Relaxed structures from a DFT study of interstitial O near the interface of SiO2 on Si(111)

They can include metastable forms and reference structures, such as a clean host or a free molecule. Learned potentials proposed many of the starting structures, and made any amorphous part.

A periodic cell (H6O86Si182), relaxed in r2SCAN:
274
Lattice="11.5491 0 0 0 13.3358 0 -0.2515 0.7446 30.4363" pbc="T T T"
Si 7.608 0.175 0.644
Si 9.533 3.595 0.557
Si 9.585 10.242 0.645
Si 11.435 0.263 0.693
Si 1.954 3.421 0.732
Si 0.026 6.835 0.671
Si 3.746 6.909 0.723
Si 1.859 10.261 0.696
Si 5.608 10.31 0.676
Si 3.776 0.361 0.774
Si 5.67 3.571 0.814
Si 7.614 6.824 0.83
Si 7.591 9.142 1.325
Si 7.641 2.433 1.395
Si 11.454 2.487 1.44
Si 11.494 9.07 1.378
Si 1.843 12.502 1.444
Si 1.895 5.684 1.468
Si 9.604 5.774 1.471
Si 3.752 9.131 1.502
Si 5.67 12.497 1.498
Si 9.54 12.45 1.479
Si 5.654 5.794 1.563
Si 3.816 2.471 1.749
Si 11.477 9.012 3.713
Si 7.617 9.134 3.73
Si 7.649 2.43 3.788
Si 11.47 2.477 3.82
Si 1.881 5.731 3.832
Si 9.575 5.761 3.824
Si 3.774 9.128 3.848
Si 9.56 12.439 3.84
Si 1.83 12.46 3.826
Si 5.683 5.795 3.895
Si 5.688 12.471 3.853
Si 3.784 2.445 4.041
Si 11.473 11.206 4.476
Si 9.568 1.345 4.633
Si 7.632 4.663 4.591
Si 11.487 4.679 4.645
Si 1.858 7.968 4.58
Si 5.712 8.039 4.617
Si 9.525 7.996 4.561
Si 7.62 11.338 4.592
Si 3.755 11.358 4.626
Si 1.805 1.341 4.687
Si 5.74 1.335 4.676
Si 3.784 4.685 4.718
Si 11.482 10.989 6.797
Si 1.887 7.948 6.941
Si 9.518 7.974 6.941
Si 5.722 1.333 7.021
Si 1.891 1.526 7.048
Si 9.497 1.51 6.998
Si 7.595 4.729 6.953
Si 11.487 4.724 6.995
Si 3.837 4.752 7.045
Si 5.721 8.108 6.975
Si 3.743 11.382 6.986
Si 7.653 11.375 6.956
O -0.008 12.563 7.146
Si 1.882 10.132 7.738
Si 3.753 0.274 7.797
Si 7.662 0.255 7.782
Si 5.728 3.567 7.772
Si 1.897 3.716 7.813
Si 9.517 3.698 7.772
Si 7.589 6.927 7.767
Si 11.477 6.936 7.757
Si 3.834 6.955 7.775
Si 9.513 10.165 7.754
Si 5.706 10.324 7.769
Si 11.458 0.648 7.907
Si 7.635 0.264 10.132
Si 5.736 3.614 10.117
Si 9.548 3.642 10.121
Si -0.056 6.952 10.121
Si 3.792 6.963 10.126
Si 7.625 6.96 10.139
Si 1.825 10.257 10.095
Si 5.708 10.299 10.129
Si 9.568 10.279 10.125
Si 3.781 0.287 10.162
Si 11.452 0.333 10.222
Si 1.865 3.638 10.157
Si 3.804 2.536 10.904
Si 7.651 2.487 10.901
Si -0.085 2.56 10.943
Si 5.697 5.83 10.921
Si 1.873 5.854 10.933
Si 9.563 5.862 10.902
Si 3.769 9.188 10.887
Si 7.636 9.193 10.923
Si 1.835 12.484 10.879
Si 5.71 12.507 10.947
Si -0.084 9.156 10.953
Si 9.532 12.499 10.963
Si 7.669 2.483 13.249
Si 9.589 5.86 13.248
Si 3.769 9.18 13.229
Si 1.834 12.46 13.23
Si -0.076 2.532 13.276
Si 3.82 2.562 13.251
Si 1.887 5.847 13.296
Si 5.695 5.816 13.283
Si -0.094 9.153 13.332
Si 7.642 9.191 13.289
Si 5.712 12.507 13.314
Si 9.508 12.503 13.343
Si 1.888 1.389 13.855
Si 7.672 4.717 13.948
Si 5.721 1.424 14.034
Si 5.699 8.066 13.962
Si 3.77 11.382 14.041
Si 9.577 1.407 14.131
Si -0.047 4.744 14.06
Si 9.514 8.038 14.143
Si 1.873 8.064 14.072
Si -0.115 11.39 14.08
Si 3.775 4.748 14.2
Si 7.594 11.376 14.207
Si 1.931 1.364 16.141
Si 7.703 4.679 16.261
Si 5.695 8.062 16.28
Si 5.719 1.431 16.376
Si -0.012 4.745 16.403
Si 1.887 8.062 16.426
Si 3.743 11.366 16.391
Si 11.379 11.38 16.441
Si 9.607 1.427 16.527
Si 9.479 7.967 16.537
Si 3.78 4.75 16.649
Si 7.553 11.351 16.634
Si 3.801 13.607 17.049
Si 1.771 10.298 17.12
Si 0.069 13.639 17.082
Si 1.819 3.471 17.171
Si 5.811 3.658 17.168
Si 7.452 6.81 17.171
Si -0.037 6.961 17.192
Si 7.608 13.665 17.191
Si 9.623 3.7 17.257
Si 3.854 7.068 17.325
Si 5.559 10.174 17.296
Si 9.497 10.178 17.326
H 3.756 13.646 18.529
O 0.54 0.469 18.665
O 1.53 3.01 18.748
O 6.921 6.486 18.726
O 7.415 0.556 18.817
O 6.169 3.882 18.775
O 1.652 10.336 18.754
O 9.74 3.928 18.898
O 4.134 7.455 18.93
O 5.243 9.865 18.91
O 9.569 9.941 18.972
Si 0.167 6.856 19.52
Si 1.193 1.649 19.566
Si 6.574 5.185 19.661
H 1.208 5.868 19.889
Si 4.537 8.739 19.874
O 10.251 6.308 20.055
O 0.6 8.315 20.142
O 7.983 11.675 20.059
Si 9.533 4.85 20.229
Si 1.617 9.588 20.178
Si 8.027 13.282 20.166
O 2.53 1.101 20.288
Si 8.909 10.39 20.379
O 9.536 13.804 20.361
O 7.939 4.924 20.487
O 3.143 9.208 20.549
O 0.118 1.939 20.731
O 5.311 5.382 20.666
O 5.537 8.491 21.146
O 7.995 9.253 21.069
O 1.121 10.675 21.256
Si 10.633 0.922 21.45
O 10.05 10.763 21.439
O 7.193 13.758 21.429
O 4.767 1.395 21.548
O 10.166 4.198 21.544
Si 3.17 1.471 21.715
Si -0.121 11.325 22.038
O -0.143 12.938 21.958
Si 6.711 9.174 22.056
O 2.721 2.968 22.154
Si 5.186 5.523 22.273
Si 6.028 0.879 22.404
O 1.366 6.783 22.577
O 6.298 10.649 22.585
O 10.005 1.811 22.659
O 6.633 6.114 22.671
O 3.928 6.451 22.735
Si 10.44 3.369 22.89
H 0.577 7.182 22.948
O 2.653 13.78 22.866
O 5.116 4.116 23.07
O 0.431 3.43 23.284
O 5.56 13.001 23.333
O 6.618 2.024 23.361
Si 1.999 3.394 23.549
O 7.085 8.425 23.466
Si 2.548 6.344 23.599
O -0.017 10.875 23.572
Si 6.032 11.572 23.882
Si 7.005 6.905 24.015
Si 5.993 3.28 24.135
O 9.694 4.048 24.135
O 2.466 4.816 24.094
Si 2.273 0.71 24.428
O 8.402 6.347 24.648
O 2.361 2.3 24.682
O 0.749 13.614 24.69
O 7.215 4.072 24.801
O 4.815 11.04 24.796
O 7.336 11.738 24.842
O 2.292 10.874 24.942
H 9.86 13.069 24.866
O 5.764 6.61 25.041
O 2.377 7.183 24.982
Si 0.708 10.595 24.975
Si 8.631 4.78 25.073
O 0.556 9.032 25.295
O 5.029 2.833 25.351
O 3.305 13.241 25.375
Si 3.542 11.652 25.584
Si 11.101 13.065 25.636
Si 1.456 7.941 26.072
O 0.02 11.561 26.073
Si 7.544 11.95 26.437
O 9.071 4.651 26.623
Si 5.699 6.256 26.627
O 7.529 13.516 26.834
Si 5.086 3.23 26.918
O 0.325 7.103 26.901
O 8.944 11.255 26.87
O 10.913 13.979 26.943
O 5.78 4.694 27.026
O 6.996 7.037 27.148
O 2.442 8.587 27.186
O 6.367 11.224 27.243
O 3.759 11.42 27.173
O 4.322 6.778 27.258
O 3.626 3.282 27.581
O 5.92 2.107 27.712
O 8.486 2.395 27.804
O 10.93 3.157 27.809
O 10.635 9.339 27.819
O 1.552 1.744 27.909
Si 9.41 3.703 27.892
Si 7.307 1.327 27.951
Si -0.049 1.655 28.041
O 9.443 7.025 28.032
Si 10.894 7.735 28.035
Si 3.735 8.068 28.013
O 4.882 9.2 28.022
Si 5.02 10.807 27.991
Si 9.312 10.25 28.083
Si 7.955 7.608 28.277
O 8.067 9.22 28.263
Si 2.682 2.597 28.685
O 9.204 4.423 29.333
O 9.458 11.12 29.434
O 7.315 14.04 29.44
O 11.075 1.071 29.486
O 0.01 7.476 29.477
O 3.353 7.668 29.519
O 5.081 11.336 29.506
O 3.507 1.537 29.607
O 1.981 3.774 29.574
H 1.658 11 29.639
O 7.282 7.18 29.665
H 5.255 4.324 29.768

A periodic cell (H6O86Si182), relaxed in r2SCAN:
274
Lattice="11.5491 0 0 0 13.3358 0 -0.2515 0.7446 30.4363" pbc="T T T"
Si 9.528 3.632 0.534
Si 7.605 0.199 0.619
Si 11.43 0.283 0.667
Si 1.959 3.461 0.705
Si 0.029 6.894 0.712
Si 3.748 6.942 0.722
Si 1.846 10.279 0.696
Si 5.601 10.335 0.673
Si 9.581 10.262 0.651
Si 3.774 0.393 0.754
Si 5.639 3.608 0.78
Si 7.609 6.85 0.825
Si 7.616 2.472 1.334
Si 7.584 9.165 1.323
Si 11.463 2.521 1.385
Si 1.843 12.526 1.41
Si 1.899 5.72 1.474
Si 9.605 5.808 1.465
Si 11.487 9.131 1.457
Si 3.746 9.161 1.505
Si 5.665 12.528 1.48
Si 9.534 12.475 1.464
Si 5.649 5.819 1.562
Si 3.807 2.497 1.748
Si 7.605 2.496 3.717
Si 7.616 9.149 3.725
Si 11.498 2.522 3.753
Si 1.882 5.777 3.836
Si 9.586 5.805 3.818
Si 11.472 9.131 3.807
Si 3.77 9.158 3.85
Si 1.84 12.501 3.786
Si 5.681 12.495 3.832
Si 9.542 12.481 3.82
Si 5.678 5.825 3.893
Si 3.779 2.475 4.045
Si 9.552 1.423 4.472
Si 7.637 4.704 4.577
Si 11.497 4.705 4.631
Si 1.852 8.018 4.602
Si 9.532 8.037 4.584
Si 5.706 8.063 4.619
Si 3.751 11.389 4.621
Si 7.605 11.356 4.573
Si 11.481 11.358 4.574
Si 1.801 1.353 4.677
Si 5.755 1.351 4.679
Si 3.784 4.708 4.727
Si 9.529 1.617 6.774
Si 7.617 4.729 6.941
Si -0.044 11.303 6.919
Si 7.582 11.308 6.922
Si 1.72 1.318 7.043
Si 5.742 1.321 7.026
Si -0.021 4.748 6.981
Si 1.875 8.015 6.959
Si 5.696 8.046 6.977
Si 9.536 8.023 6.958
Si 3.753 11.374 6.984
Si 3.792 4.675 7.052
Si 9.576 3.714 7.744
Si 1.857 10.226 7.75
Si 9.547 10.24 7.745
Si 3.76 0.245 7.808
Si 1.852 3.552 7.791
Si 5.758 3.553 7.778
Si 3.79 6.91 7.779
Si 7.614 6.936 7.771
Si -0.057 6.958 7.759
Si 5.674 10.262 7.772
Si 8.033 13.439 7.888
Si 11.128 13.414 7.886
O 9.562 12.841 8.356
Si 1.859 3.599 10.141
Si 5.733 3.603 10.124
Si 9.559 3.591 10.1
Si -0.058 6.939 10.122
Si 3.784 6.939 10.128
Si 7.626 6.933 10.141
Si 1.827 10.245 10.111
Si 5.707 10.271 10.136
Si 9.551 10.278 10.129
Si 3.777 0.261 10.173
Si 7.578 0.263 10.201
Si -0.045 13.582 10.221
Si -0.074 2.491 10.907
Si 3.804 2.514 10.903
Si 7.642 2.483 10.919
Si 1.867 5.821 10.92
Si 5.693 5.814 10.922
Si 9.567 5.821 10.886
Si 3.766 9.163 10.89
Si 7.64 9.164 10.927
Si 1.864 12.45 10.933
Si 11.452 9.146 10.953
Si 5.684 12.477 10.977
Si 9.526 12.492 10.995
Si 9.589 5.831 13.237
Si 3.766 9.152 13.235
Si -0.08 2.487 13.251
Si 3.821 2.538 13.252
Si 7.673 2.469 13.264
Si 1.881 5.815 13.286
Si 5.693 5.796 13.285
Si -0.094 9.134 13.334
Si 7.64 9.168 13.293
Si 1.843 12.432 13.272
Si 5.702 12.476 13.34
Si 9.502 12.472 13.367
Si 1.89 1.368 13.861
Si 5.722 1.402 14.037
Si -0.051 4.704 14.042
Si 7.671 4.702 13.956
Si 5.698 8.043 13.969
Si 9.578 1.377 14.14
Si 1.868 8.034 14.07
Si 9.515 8.012 14.138
Si 3.771 11.347 14.073
Si -0.116 11.367 14.1
Si 3.773 4.726 14.197
Si 7.592 11.348 14.226
Si 1.931 1.346 16.146
Si 7.702 4.664 16.267
Si 5.694 8.044 16.287
Si 5.719 1.413 16.379
Si -0.016 4.717 16.39
Si 1.886 8.038 16.427
Si 3.744 11.34 16.414
Si 9.609 1.409 16.532
Si 9.48 7.945 16.534
Si 11.382 11.359 16.455
Si 3.777 4.732 16.646
Si 7.551 11.328 16.649
Si 1.77 10.274 17.132
Si 0.071 13.621 17.089
Si 3.803 13.587 17.054
Si 1.817 3.455 17.169
Si 5.808 3.641 17.169
Si 7.454 6.794 17.176
Si -0.037 6.932 17.189
Si 7.61 13.647 17.195
Si 9.622 3.679 17.257
Si 3.854 7.049 17.328
Si 5.561 10.153 17.313
Si 9.5 10.156 17.329
H 3.76 13.633 18.533
O 0.546 0.457 18.671
O 1.523 3.004 18.748
O 6.925 6.474 18.733
O 7.418 0.55 18.82
O 6.158 3.871 18.777
O 1.651 10.308 18.765
O 9.739 3.911 18.898
O 4.133 7.435 18.935
O 5.243 9.844 18.926
O 9.575 9.914 18.976
Si 0.159 6.829 19.519
Si 1.198 1.641 19.566
Si 6.571 5.172 19.663
H 1.192 5.837 19.899
Si 4.534 8.717 19.883
O 7.995 11.665 20.046
O 10.238 6.293 20.051
O 0.594 8.287 20.143
Si 9.526 4.832 20.227
Si 1.612 9.558 20.187
Si 8.036 13.271 20.164
O 2.543 1.103 20.28
Si 8.912 10.375 20.376
O 9.543 13.796 20.362
O 7.932 4.899 20.49
O 3.138 9.179 20.56
O 0.13 1.924 20.739
O 5.308 5.378 20.667
O 7.987 9.246 21.063
O 5.532 8.478 21.159
O 1.117 10.644 21.267
O 10.046 10.746 21.443
O 7.204 13.735 21.433
Si 10.642 0.907 21.452
O 4.783 1.393 21.54
O 10.167 4.181 21.54
Si 3.185 1.471 21.706
Si -0.123 11.305 22.041
O -0.138 12.918 21.956
O 2.738 2.969 22.149
Si 6.709 9.173 22.055
Si 5.187 5.526 22.274
Si 6.04 0.876 22.399
O 1.367 6.792 22.592
O 6.299 10.652 22.581
O 10.016 1.796 22.662
O 6.633 6.122 22.666
O 3.929 6.45 22.742
Si 10.45 3.356 22.884
O 2.669 13.779 22.856
H 0.581 7.195 22.966
O 5.123 4.119 23.07
O 6.637 2.029 23.344
O 0.442 3.421 23.272
O 5.567 13.008 23.34
Si 2.009 3.39 23.542
O 7.091 8.433 23.467
Si 2.55 6.342 23.608
O -0.024 10.862 23.579
Si 6.036 11.574 23.879
Si 7.015 6.911 24.008
Si 6.01 3.28 24.124
O 9.709 4.04 24.132
O 2.467 4.812 24.094
Si 2.282 0.707 24.416
O 8.418 6.351 24.625
O 2.372 2.296 24.675
O 0.756 13.611 24.668
O 7.228 4.078 24.789
O 4.822 11.039 24.795
O 7.342 11.738 24.839
O 2.297 10.872 24.932
H 9.867 13.064 24.854
O 5.782 6.62 25.043
O 2.38 7.17 24.999
Si 0.713 10.592 24.977
Si 8.645 4.786 25.056
O 5.051 2.824 25.34
O 0.568 9.03 25.308
O 3.308 13.238 25.369
Si 3.546 11.649 25.577
Si 11.111 13.069 25.619
Si 1.474 7.945 26.087
O 0.033 11.57 26.072
Si 7.549 11.975 26.43
O 9.083 4.675 26.609
Si 5.725 6.26 26.628
O 7.536 13.547 26.806
O 10.925 0.667 26.914
Si 5.093 3.236 26.903
O 0.353 7.123 26.948
O 8.949 11.29 26.878
O 5.794 4.695 27.015
O 7.037 7.021 27.144
O 2.478 8.603 27.178
O 3.76 11.419 27.167
O 4.358 6.788 27.274
O 6.371 11.264 27.25
O 3.626 3.297 27.547
O 5.915 2.116 27.716
O 8.48 2.424 27.795
O 10.929 3.174 27.804
O 10.639 9.368 27.794
Si 7.31 1.345 27.935
O 1.55 1.768 27.913
Si 9.411 3.727 27.879
Si -0.051 1.671 28.025
Si 3.765 8.085 28.012
O 4.914 9.215 28.02
Si 5.027 10.825 27.988
O 9.471 7.047 28.075
Si 10.913 7.777 28.061
Si 9.315 10.269 28.076
O 8.072 9.234 28.241
Si 7.972 7.621 28.278
Si 2.689 2.63 28.667
O 9.203 4.459 29.312
O 9.469 11.115 29.441
O 7.328 14.041 29.418
O 11.058 1.072 29.46
O 2.009 3.825 29.55
O 0.024 7.586 29.517
O 3.368 7.696 29.517
O 5.07 11.354 29.503
O 3.519 1.578 29.591
H 1.617 10.977 29.64
H 5.186 4.378 29.74
O 7.276 7.207 29.66

A periodic cell (H6O86Si182, charge +1, net moment 1 μB), relaxed in r2SCAN:
274
Lattice="11.5491 0 0 0 13.3358 0 -0.2515 0.7446 30.4363" pbc="T T T"
Si 9.53 3.627 0.528
Si 7.595 0.196 0.593
Si 11.429 0.283 0.648
Si 9.582 10.255 0.622
Si 3.777 0.389 0.725
Si 1.955 3.449 0.686
Si 5.655 3.622 0.733
Si 0.027 6.873 0.682
Si 3.749 6.935 0.716
Si 1.857 10.268 0.667
Si 5.604 10.328 0.669
Si 7.613 6.849 0.823
Si 7.615 2.472 1.312
Si 7.594 9.165 1.326
Si 11.459 2.514 1.391
Si 11.495 9.112 1.405
Si 1.852 12.519 1.376
Si 9.531 12.47 1.422
Si 1.901 5.712 1.465
Si 9.61 5.804 1.469
Si 3.751 9.155 1.503
Si 5.67 12.524 1.478
Si 5.657 5.819 1.562
Si 3.832 2.507 1.695
Si 7.598 2.49 3.692
Si 11.476 9.095 3.745
Si 7.617 9.157 3.728
Si 1.853 12.493 3.747
Si 11.468 2.504 3.762
Si 1.874 5.77 3.829
Si 9.579 5.802 3.823
Si 3.771 9.152 3.846
Si 5.688 12.5 3.831
Si 9.536 12.475 3.766
Si 5.68 5.821 3.894
Si 3.802 2.492 3.982
Si 9.511 1.396 4.47
Si 11.479 11.324 4.466
Si 1.837 1.371 4.584
Si 7.638 4.693 4.582
Si 11.49 4.696 4.629
Si 1.85 8.015 4.594
Si 9.537 8.044 4.58
Si 5.714 8.061 4.617
Si 3.76 11.387 4.61
Si 7.622 11.365 4.579
Si 5.743 1.366 4.658
Si 3.779 4.714 4.717
Si 9.507 1.413 6.796
Si 11.489 11.311 6.789
Si 1.871 1.379 6.938
Si 7.64 11.369 6.945
Si 5.745 1.358 7.016
Si 3.782 4.709 7.048
Si 7.648 4.705 6.952
Si 11.49 4.709 6.98
Si 1.858 8.037 6.955
Si 5.719 8.057 6.975
Si 9.553 8.061 6.962
Si 3.777 11.383 6.973
Si 11.434 0.232 7.378
Si 9.57 3.583 7.736
Si 1.839 10.271 7.732
Si 7.684 0.246 7.764
Si 3.784 0.265 7.784
Si 1.846 3.586 7.79
Si 5.736 3.595 7.769
Si 3.789 6.947 7.771
Si 7.637 6.934 7.764
Si 11.484 6.942 7.755
Si 5.714 10.28 7.765
Si 9.578 10.295 7.756
O 11.126 13.388 8.959
Si 1.858 3.587 10.147
Si 5.744 3.599 10.116
Si 9.568 3.58 10.101
Si -0.053 6.939 10.117
Si 3.789 6.941 10.121
Si 7.636 6.939 10.136
Si 1.823 10.264 10.103
Si 5.714 10.278 10.126
Si 9.575 10.3 10.148
Si 7.674 13.578 10.139
Si 3.784 0.27 10.163
Si 11.43 13.566 10.542
Si 3.814 2.519 10.909
Si 7.661 2.465 10.906
Si 1.874 5.819 10.919
Si 5.704 5.816 10.92
Si 9.577 5.819 10.881
Si 3.769 9.172 10.879
Si 7.65 9.177 10.922
Si 5.73 12.494 10.94
Si -0.073 2.525 10.996
Si -0.08 9.148 10.959
Si 1.888 12.448 10.992
Si 9.476 12.447 11.168
Si 9.591 5.829 13.234
Si 3.765 9.16 13.228
Si -0.076 2.51 13.324
Si 3.823 2.542 13.257
Si 7.67 2.461 13.256
Si 1.885 5.817 13.287
Si 5.693 5.798 13.283
Si -0.094 9.134 13.34
Si 7.641 9.172 13.295
Si 1.854 12.432 13.321
Si 5.713 12.485 13.32
Si 9.457 12.459 13.495
Si 1.899 1.375 13.896
Si 5.726 1.403 14.048
Si 7.675 4.699 13.951
Si 5.698 8.047 13.97
Si -0.045 4.729 14.081
Si 1.876 8.038 14.074
Si 9.517 8.011 14.14
Si -0.113 11.362 14.134
Si 3.792 11.351 14.085
Si 9.569 1.393 14.183
Si 3.778 4.73 14.208
Si 7.553 11.329 14.291
Si 1.936 1.351 16.177
Si 7.703 4.663 16.262
Si 5.69 8.052 16.291
Si 5.717 1.416 16.389
Si -0.012 4.738 16.42
Si 1.884 8.042 16.43
Si 3.756 11.346 16.423
Si 9.48 7.944 16.533
Si 11.382 11.357 16.486
Si 9.6 1.418 16.566
Si 3.777 4.737 16.657
Si 7.537 11.326 16.698
Si 1.785 10.277 17.146
Si 0.071 13.626 17.112
Si 3.811 13.589 17.081
Si 1.818 3.463 17.196
Si 5.815 3.647 17.179
Si 7.455 6.798 17.173
Si -0.036 6.952 17.214
Si 7.603 13.654 17.228
Si 9.626 3.694 17.279
Si 3.856 7.055 17.341
Si 9.5 10.149 17.35
Si 5.559 10.153 17.347
H 3.78 13.625 18.561
O 0.539 0.466 18.69
O 6.929 6.479 18.725
O 7.402 0.559 18.847
O 1.518 3.013 18.77
O 6.174 3.878 18.78
O 1.688 10.3 18.776
O 9.737 3.931 18.913
O 4.124 7.441 18.944
O 5.228 9.844 18.949
O 9.578 9.882 18.987
Si 0.163 6.85 19.546
Si 1.193 1.649 19.591
Si 6.576 5.183 19.668
H 1.205 5.862 19.905
Si 4.527 8.712 19.909
O 8.023 11.664 20.02
O 10.245 6.306 20.072
Si 9.528 4.848 20.248
O 0.59 8.308 20.167
Si 1.62 9.57 20.21
Si 8.034 13.267 20.183
O 2.539 1.101 20.29
Si 8.918 10.369 20.384
O 9.529 13.823 20.382
O 7.934 4.921 20.5
O 3.137 9.17 20.595
O 5.307 5.395 20.657
O 0.123 1.934 20.757
O 7.982 9.254 21.075
O 5.536 8.469 21.169
O 1.125 10.677 21.265
O 10.055 10.745 21.443
Si 10.632 0.921 21.475
O 4.781 1.376 21.54
O 7.191 13.679 21.459
O 10.164 4.189 21.555
Si 3.184 1.462 21.718
Si -0.123 11.316 22.049
O -0.154 12.927 21.968
Si 6.704 9.178 22.068
O 2.741 2.959 22.163
Si 5.186 5.535 22.266
Si 6.03 0.86 22.412
O 1.352 6.749 22.593
O 6.279 10.658 22.577
O 10.017 1.811 22.688
O 6.627 6.139 22.663
O 3.92 6.45 22.731
Si 10.456 3.371 22.904
O 2.663 13.769 22.863
O 5.132 4.119 23.042
H 0.557 7.128 22.975
O 6.638 2.025 23.333
O 0.45 3.442 23.278
O 5.543 13.008 23.366
O 7.085 8.445 23.481
Si 2.016 3.387 23.556
Si 2.549 6.33 23.607
O -0.022 10.86 23.581
Si 6.02 11.57 23.885
Si 7.004 6.919 24.012
Si 6.009 3.281 24.103
O 9.72 4.062 24.149
O 2.494 4.803 24.109
Si 2.274 0.697 24.423
O 8.405 6.359 24.633
O 2.36 2.285 24.686
O 0.747 13.6 24.669
O 7.227 4.077 24.772
O 4.814 11.025 24.805
O 7.334 11.728 24.832
H 9.859 13.047 24.843
O 2.291 10.86 24.943
O 5.766 6.621 25.039
O 2.379 7.174 24.987
Si 0.707 10.585 24.982
Si 8.634 4.794 25.059
O 5.039 2.829 25.312
O 0.555 9.023 25.307
O 3.298 13.228 25.378
Si 3.538 11.64 25.585
Si 11.098 13.058 25.614
Si 1.467 7.937 26.077
O 0.023 11.562 26.076
Si 7.549 11.967 26.42
O 9.055 4.673 26.615
Si 5.708 6.253 26.621
O 7.548 13.541 26.793
O 10.903 0.659 26.906
Si 5.083 3.23 26.877
O 0.345 7.103 26.926
O 8.947 11.273 26.857
O 5.785 4.687 26.999
O 7.015 7.014 27.147
O 2.463 8.593 27.179
O 3.756 11.414 27.176
O 4.34 6.775 27.272
O 6.372 11.266 27.252
O 3.618 3.295 27.528
O 5.906 2.104 27.68
O 8.47 2.421 27.818
O 10.92 3.172 27.781
O 10.638 9.349 27.793
Si 7.3 1.339 27.916
O 1.541 1.76 27.888
Si 9.403 3.724 27.875
Si -0.06 1.67 28.002
Si 10.905 7.753 28.039
Si 3.757 8.079 28.004
O 4.91 9.206 28.006
Si 5.028 10.816 27.982
O 9.458 7.035 28.053
Si 9.313 10.255 28.055
O 8.067 9.225 28.229
Si 7.963 7.614 28.268
Si 2.678 2.622 28.64
O 9.217 4.463 29.311
O 11.058 1.084 29.447
O 9.463 11.11 29.417
O 7.292 14.029 29.399
O 1.989 3.808 29.532
O 0.017 7.537 29.493
O 3.369 7.697 29.516
O 5.074 11.335 29.504
O 3.515 1.571 29.565
H 1.648 10.962 29.612
H 5.213 4.425 29.693
O 7.283 7.206 29.662
